Crystal  Space group  Case  Method  Remark  Result
LiPt2Fe  P4/mmm, No. 123  -  MACE-MPA-0 (machine-learned potential)  not the ground state  V/N 13.8 Å³/atom
Ti2CSe2  I4/mmm, No. 139  P = 6 GPa  PBE+D3(BJ)  -  cell parameter a 4.056 angstrom; unit-cell parameter c 9.995 angstrom; density 5.365 g/cm3; average nearest-neighbour interatomic distance 2.262 angstrom; mean bond length between the Se site and its 5 nearest neighbours 2.749 angstrom
AlGa3N4  Pm, No. 6  -  r²SCAN  -  electron effective mass m* 0.22 m_e
Cd4Se3S  P-43m, No. 215  -  rev-vdW-DF2  -  V/N 28.7 Å³/atom
GaLaSrO4  I4mm, No. 107  uniaxial strain ε = -1% along [110]  WC  -  electron effective mass m* 0.70 m_e
Pb5STe4  I4/mmm, No. 139  -  vdW-DF-C09  -  formation energy per atom -0.45 eV/atom
MoTa  Pm-3m, No. 221  -  GGA-PBEsol  -  D(E) averaged from about 0.2 eV below to about 0.2 eV above E_F 0.600 states/eV per atom; average Fermi velocity 7.894 10⁵ m/s; G_VRH 90.29 GPa; Hill Young's modulus E_H 241.3 GPa; c11 404.2 GPa; c12 166.4 GPa
InScO3  I4/mcm, No. 140  -  GGA-PBEsol  -  density 5.480 g/cm3; average nearest-neighbour interatomic distance 2.102 angstrom; cell parameter a 5.696 angstrom; unit-cell parameter c 7.762 angstrom; mean bond length between the In site and its 6 nearest neighbours 2.097 angstrom